DFT results

When NbSiC$_2$ (No. 160) is calculated with AM05, the density of states within about 0.4 eV of the Fermi level is 0.408 states/eV per atom.